Computed values

Mo(C2H5O7P2)(OH)(H2O)3⁻ (aq) (octahedral, quartet, ligand bound by 2 phosphoryl O, protonated at alcohol O and phosphoryl O; ligand, in any protonation state: 1-hydroxyethane-1,1-diphosphonate) was studied in ωB97M-V/SMD//B3LYP-D4 with no outer waters, where its net atomic charge of molybdenum from intrinsic atomic orbitals equals 1.45 e, its IAO charge on the 1-hydroxyethane-1,1-bisphosphonate ligand equals -2.38 e, its mean q_IAO per H₂O ligand equals 0.14 e, its intrinsic atomic orbital (IAO) charge of the hydroxo ligand equals -0.50 e, its partial charge on the most positive H atom from intrinsic atomic orbital analysis equals 0.442 e and its unpaired spin population on the Mo atom equals 2.83.